DFT results

| compound | symmetry | system | method | remark | result |
|---|---|---|---|---|---|
| α-cristobalite SiO$_{2}$(101) surface with 4.9 single silanol groups per nm² | - | Si atom (in H2IO3Si; bonded to H, O and I, and to O of the surface) of the adsorbed product of the step O-SiH2I* + O3 → O-SiHI(OOOH)* (earlier: SiH2I2 binds at O-H and loses I as HI), coverage 0.61 × 10¹⁴ cm⁻² | r²SCAN on r²SCAN+rVV10 geometries | the product may have lower forms | Bader atomic charge q(Si) in the electronic ground state 2.83 e; net Bader charge of the core-ionized silicon atom, core-hole charge included 2.24 e; increase in the adsorbate's Bader electron population with the core hole (an overestimate of the charge transfer) 0.22 |
| aqueous cleavage of the Si-H bond of Si(OH)-H on an edge of a ten-atom cage cut from silicon and capped with H, as on a (100) face (a cluster model of silicon) by HF with H3O⁺ | - | associative route in 1 M pre-associated etchant with 3 extra explicit solvent waters | PBE0-D3(BJ)/SMD//B3LYP-D4 | this method missed its lab check | Gibbs free energy of the reactant complex relative to the separated reactants at 25 °C 13.0 kJ mol⁻¹; Gibbs free energy of the first transition state (Si-F bond formation and H transfer) relative to the separated reactants at 25 °C 45.7 kJ mol⁻¹; Gibbs free energy change for forming the intermediate adduct from the separated reactants at 25 °C 48.7 kJ mol⁻¹; G(TS2) − G(separated reactants) for Si–H cleavage with 2 H transfers at 25 °C 70.1 kJ mol⁻¹; product-complex free energy at 25 °C, referenced to the free reactants -63.9 kJ mol⁻¹ |
| cubic indium(III) arsenide (InAs) | #216 | sheared along [11$\bar{2}$] on the (111) plane with hydrostatic pressure held at 8 GPa, remaining stresses relaxed, stress and strain referenced to the hydrostatically compressed crystal | HSE06 on r²SCAN geometries | on a coarse k-mesh that may miss the band edges | E$_{g}$ at σ$_{max}$(r2SCAN) 0.23 eV |
| pristine (110) facet of rutile-type SnO$_{2}$ | - | Cl atom (bonded to Sn of the surface) of reacted SiMe3Cl (split into C3H9Si (on O) and Cl (on Sn)), coverage 0.78 × 10¹⁴ cm⁻² | r²SCAN+rVV10 | other products may be lower | chlorine–tin bond distance to the surface 2.37 Å; z − z(top heavy atom of the adsorbate-free surface) 1.0 Å |
| wurtzite zinc(II) oxide | #186 | Cu$_{Zn}$-S$_{O}$ complex, ground-state configuration in each charge state | r2SCAN | not checked against measurements | (+/0) defect level above the top of the valence band 0.17 eV; pressure dependence of the (+1/0) level above E$_{V}$, d(E$_{T}$ − E$_{V}$)/dP -6 meV/GPa; ∂(E$_{CBM}$ − ε(+1/0))/∂P 17 meV/GPa |
| monoclinic arsenic(III) telluride | - | Ni$_{i}$ | HSE06 | a lower state may be missing; spin-orbit coupling matters here, and is left out; less sure for a partly filled d or f shell; this method missed its lab check | (+/0) defect level above the top of the valence band 0.22 eV; (+/0) defect level below the bottom of the conduction band 0.52 eV |
| Cd-substituted BP (F-43m, B-site dopant fraction 3.12%, dopant concentration 1.3×10²¹ cm⁻³) | - | periodic dopants in the neutral charge state, lattice vectors of the r2SCAN-relaxed undoped host, spin-orbit effects omitted | LAK on r²SCAN geometries | not checked against measurements; its carriers are neither clearly free nor bound; the valence band edge is ill-defined | shift caused by doping in the lowest of the levels split from the top of the valence band -0.699 eV; share of the valence-band-edge spectral weight in the lowest split level 40 %; energy shift upon doping of the second-lowest component of the split valence band maximum 0.541 eV; VBM spectral weight (second split component from the bottom) 56 % |
| wurtzite aluminium nitride | #186 | Si$_{Al}$-Zn$_{Al}$ complex, charge +1, spin 1/2, about C1 symmetry, nucleus: Al with 4 N at 1.86 to 1.92 Å, 1.9 Å from the atom with the most spin | HSE06 | - | aluminum-27 nuclear quadrupole coupling eQV_zz/h -4.37 MHz; η$_{EFG}$ 0.66; site spin magnetisation (Voronoi-cell integration) -0.002 electrons; PAW-sphere s spin population of the atom -0.003 electrons; net p-electron spin within the atom's projector augmented-wave sphere -0.004 electrons; N$_{d}$↑ − N$_{d}$↓ in the atom's PAW sphere 0.004 electrons |
| regular Si–Si linkage near the (001) Si/SiO$_{2}$ interface (model #3) | - | 1.6 Å into the Si from interface 1, total charge 0, reaction: Si-Si + H2S → Si-SH + H-Si | r²SCAN+rVV10 | one path at one site in one model; an end point may not be fully relaxed; more than one step, with one saddle converged; not checked against measurements | forward activation energy 2.04 eV |
| β-gallia | #12 | Al$_{Ga}$-Be$_{Ga}$ complex, charge -1, on the Ga site with 6 O at 1.94 to 2.07 Å and the Ga site with 4 O at 1.84 to 1.87 Å, atom: O with 1 Be at 1.84 Å, 2 Ga at 1.98 to 2.07 Å and 1 Al at 1.99 Å, 1.8 Å from the defect | PBEsol ΔSCF on r²SCAN geometries | such values missed their lab check | O 1s BE shift referenced to the same crystallographic site in the pristine host -0.96 eV; O 1s XPS chemical shift vs. the mean of all oxygen sites in the defect-free crystal -0.85 eV |
| In_P defect close to the pseudomorphic In$_{0.5}$Ga$_{0.5}$As-on-InP(001) interface | - | 8.1 Å from interface 1 on the InP side, site with 4 In neighbors | HSE06 | one site in one model; this method missed its lab check | Fermi contact coupling of 115In at the atom carrying the most spin, charge state -1 -95.0 MHz |
| cleavage of Al(C$_{2}$H$_{5}$)$_{3}$* into Al(C$_{2}$H$_{5}$)$_{2}$* and C$_{2}$H$_{5}$* on the aluminum-terminated (001) face of theta-CuAl$_{2}$ already bearing 6.2 adsorbed C$_{2}$H$_{5}$ per square nanometer | - | surface cell area 1.46 nm² | rev-vdW-DF2 | this method missed its lab check on clean surfaces' barriers; the layer has a lower arrangement that the search missed; the surface itself rearranges; the layer rearranges into a higher form than its reference, and a lower one may exist | apparent activation energy relative to the gas-phase reactant 1.63 eV |
| O-vacancy defect near the interface of an amorphous Al$_{2}$O$_{3}$ film on amorphous SiO$_{2}$ | - | 5.2 Å into the amorphous Al2O3 from interface 1, total charge 0, reaction: among the atoms of the O vacancy + H2, a step that breaks Al-O, Al-H, Al-H, Al-O, Al-H and Al-O and forms Al-O, Al-O, Al-O and Al-H | HISS + transition-state theory with a kT/h prefactor | one path at one site in one model; a more direct path may be much lower; the products have a lower arrangement; the end differs between HSE06 and r2SCAN; not checked against measurements | log10 of the reverse-reaction rate per second with zero-point vibrational energy correction, 125 °C 8.0; log10 of the reverse-reaction rate per second with zero-point vibrational energy correction, 400 °C 10.2 |
| vanadium in place of an tantalum atom in amorphous Ru$_{37}$Ta$_{37}$N$_{26}$ | - | mean of the per-site values | r2SCAN | not checked against measurements; a learned potential made the glass; only 2 sites gave a value | E$_{sub}$ (vs. bulk V and bulk Ta) 0.40 eV |
| cubic nickel monoaluminide (NiAl) | #221 | Sb$_{Al}$, chemical-potential range limited by precipitation of the pure elements or by vacancies forming spontaneously, without other compounds as competing phases | optB86b-vdW on r²SCAN geometries | not checked against measurements | defect formation energy of dissolved Sb, Ni-rich chemical potentials, bulk Sb reference 0.73 eV; defect formation energy of dissolved Sb, Al-rich chemical potentials, bulk Sb reference 1.80 eV |
| *CH$_{3}$C(CH$_{2}$)CH$_{3}$ → *CH$_{3}$C(CH)CH$_{3}$ + *H over Ni(111) | - | - | RPBE//rev-vdW-DF2 | not checked against measurements | surface reaction energy ΔE, each adsorbate in its own cell 0.02 eV |